Calculated properties

heavily doped InAs (F-43m) with 3.7% substitution of In by Cd ([Cd] = 6.6×10²⁰ cm⁻³), periodic array of neutral dopants, at the undoped r2SCAN+rVV10 lattice, no spin-orbit coupling | TASK on r²SCAN geometries (remark: not checked against measurements) | Fermi velocity relative to that of the undoped band, corrected for supercell zone folding: 0.98 | spectral weight of the unfolded band at the Fermi surface: 94 % | Cd contribution to the band at the Fermi level: 3.1 % | fraction of the band on the replaced host atom prior to doping, at the Fermi surface: 0.9 %
non-crystalline In-Zn oxide of metal composition In:Zn = 2:1, In atom (bonded to 5 O at 2.01 to 2.26 Å), defect-free, quenched sample 2 | r²SCAN with semicore states (remark: such values missed their lab check, which had only other elements; a learned potential made the glass; the sign means little, as η is near 1) | ¹¹⁵In quadrupolar coupling constant C_Q: 297 MHz
HfO2:Co (Pca2₁, 6.25% cation-site substitution, 3.12% of O sites vacant for charge balance), stress-free, one quasi-random Hf30Co2O62 cell, single domain, axis 1 the long one and 3 along the polarization as counted from fluorite | HSE06 (remark: not checked against measurements) | elastic tensor component C11: 334 GPa | elastic tensor component C22: 385 GPa | elastic tensor component C33: 395 GPa | elastic tensor component C23: 126 GPa | elastic tensor component C13: 98 GPa | elastic tensor component C12: 124 GPa
gas-phase dissociation GeMe(OMe)2 → GeMe(OMe) + OCH3 | PBE0-D3(BJ)//ωB97X-D3(BJ) (remark: not checked against measurements) | bond dissociation energy D_0: 2.07 eV
alpha-quartz SiO2 [P3_221], Cr incorporated on the Si sublattice, charge -2, spin 2, about C2 symmetry, nucleus: Si with 4 O at 1.55 to 1.65 Å, 3.12 Å from the atom with the most spin, mean of 2 alike | HSE06 (remark: the isotropic part lacks core polarization) | ²⁹Si isotropic hyperfine coupling constant: -3.61 MHz | ²⁹Si anisotropic hyperfine parameter b (with A∥ = a + 2b): -0.55 MHz
ion-pair dissociation of gaseous Ge(CF3) into Ge⁺ and CF3⁻ by electron impact | r²SCAN-D4//ωB97X-D3(BJ) (remark: not checked against measurements) | thermodynamic threshold (T = 0 K): 8.90 eV
a free-standing (111) film of 5 cation layers cut from monoclinic (P21/c) HfO2, at +1.5% biaxial strain, bare | one-shot HSE06 on r²SCAN+rVV10 orbitals and geometries (remark: not checked against measurements) | γ_surf (mean of both faces, relative to the equally strained crystal): 1.42 J/m^2 | total energy minus that of the strain-free bulk P21/c structure: 453.1 meV per cation | E_rel of the parent bulk at equal strain (ref. unstrained bulk m-phase, P21/c): 11.1 meV per cation
one Bi atom on a free-standing trigonal-prismatic (1H) MoS2 monolayer with two adjacent S top-bottom pairs missing, where it lands, in a periodic sheet of 77 atoms | HSE06+rVV10 on r²SCAN+rVV10 geometries | E_HOMO vs. vacuum level on the side with the atom: -5.98 eV | E_LUMO vs. vacuum level on the side with the atom: -5.23 eV
the CsCl-type RuAl(110) / 12.7 Cl atoms per nm² / CsCl-type RuAl(110) junction, listed from the bottom up, close-packed rows parallel | r²SCAN (remark: this method missed its lab check; an idealized interface; a small or negative work is unsure; it has moments that may be an artifact) | smallest work of separation among the possible fracture planes: 0.04 J/m^2
4H-SiC [P63mc], P on C's site next to interstitial H, 4H polytype, charge +1, spin 1/2, on the hexagonal site of C, about Cs symmetry, nucleus: Si with 3 C at 1.85 to 1.86 Å and 1 P at 2.18 Å, 3.88 Å from the atom with the most spin | r²SCAN on HSE06 geometries (remark: this charge is never the stable one) | local spin population from Voronoi analysis: 0.099 electrons
the gas-phase dissociation MnF4 → MnF3 + F | PBE0-D3(BJ)//ωB97X-D3(BJ) (remark: not checked against measurements) | bond dissociation energy D_0: 2.29 eV
missing oxygen atom in amorphous In-Ga-Zn oxide with In, Ga and Zn in the atomic ratio 2:1:2, 161-atom sample no. 7 | HSE06 (relaxed in HSE06) + transition-state theory with r²SCAN prefactors (remark: a learned potential made the glass; not checked against measurements; the highest saddle's energy is only estimated) | log10 defect diffusivity (cm²/s), 100 °C, EF at conduction band minimum, trapping at q = 0: -19.0 | log10 defect diffusivity (cm²/s), 200 °C, EF at conduction band minimum, trapping at q = 0: -15.1 | log10 defect diffusivity (cm²/s), 300 °C, EF at conduction band minimum, trapping at q = 0: -12.6 | log10 defect diffusivity (cm²/s), 400 °C, EF at conduction band minimum, trapping at q = 0: -10.9
polar orthorhombic (Pca21) Hf0.5Zr0.5O2 with Y on 6.25% of the cation sites and compensating vacancies on 1.56% of the O sites, (001) film at -1% biaxial strain, one quasi-random Hf15Zr15Y2O63 cell, uniform polarization reversal with the polar and spacer layers swapping roles | PBEsol (remark: the same calculation in r2SCAN+rVV10 missed its lab check; real films switch at far lower fields) | intrinsic switching field from the maximum slope of the energy path, forward: 10.4 MV/cm | intrinsic switching field from the maximum slope of the energy path, backward: 7.6 MV/cm
the gas-phase dissociative ionization e⁻ + MoCp2(OMe)2 → MoCp2(OMe) + OCH3⁺ (rearranged) + 2 e⁻ | r²SCAN-D4//ωB97X-D3(BJ) (remark: not checked against measurements) | thermodynamic threshold (T = 0 K): 9.80 eV
gaseous RhCl4⁻, anion of: rhodium tetrachloride | ωB97M-V//ωB97X-D3(BJ) | ground-state multiplicity: 3
baddeleyite (ZrO2), Hg incorporated on the Zr sublattice, net spin 0 μB at charge 0 and 1 μB at charge -1, in a metastable form at charge 0 | HISS (remark: a lower electronic state was found; one charge is never the lowest (negative U); the carrier changes its orbital on the way; such barriers missed their lab check, and real ones can be far lower) | nonradiative electron capture barrier in the Marcus approximation, charge state 0 before capture: 1.56 eV